DFT results

- Sr3B2S6 in C2/c, (110) surface, ending in Sr over S, from the bulk band edges: DFT (r2SCAN) CBM depth below vacuum 1.89 eV
- LaInS3 in Pnma, Mg on La's site, in the growth that favours it most: r2SCAN with HSE06 band edges E$_f$(q = +1, E$_F$ = E$_{VBM}$) 0.46 eV, E$_f$(q = -1, E$_F$ = E$_{VBM}$) 2.12 eV
- Cr2.25Ta0.75B4 in Immm, random alloy: DFT (r2SCAN) atomic volume 8.8 A^3/atom
- triclinic GaPSeS$_3$ in P1, triclinic, S-on-Ga antisite defect: r2SCAN with HSE06 band edges (2+/1+) charge transition level above the VBM 0.21 eV, (2+/1+) charge transition level below the CBM 2.93 eV, (0/1-) charge transition level above the VBM 1.24 eV, (0/1-) charge transition level below the CBM 1.90 eV
- monoclinic Cu$_2$HgSiTe$_2$S$_2$ in C2, monoclinic, missing Cu atom, in the growth that favours it most: r2SCAN with HSE06 band edges E$_f$(q = 0, E$_F$ = E$_{VBM}$) 0.68 eV, E$_f$(q = -1, E$_F$ = E$_{VBM}$) 0.70 eV
- monoclinic Cs$_2$NaCo(CN)$_6$ (cesium sodium hexacyanocobaltate(III)) in P2$_1$/c, monoclinic, (10$\bar{1}$) surface plane, outermost layer N, subsurface N, C and C, from the bulk band edges: hybrid DFT (HSE06) CBM depth below vacuum 1.71 eV
- orthorhombic PrGaO$_3$ (praseodymium gallate) in Pnma, orthorhombic, (100) surface plane, outermost layer 2 O, subsurface Pr, from the bulk band edges: hybrid DFT (HSE06) (remark: 4f levels left out) CBM depth below vacuum 2.07 eV
- Ru$_{0.5}$Rh$_{0.5}$Al in Pm$\bar{3}$m, cubic, random alloy: DFT (r2SCAN) mixing energy per atom (ΔE$_{mix}$) -46.8 meV/atom, ΔH$_{mix}$/[x(1 − x)] -0.374 eV per shared site, volumetric mass density 8.11 g/cm^3, deviation from Vegard's law, (V − V$_{Vegard}$)/V$_{Vegard}$ -0.3 %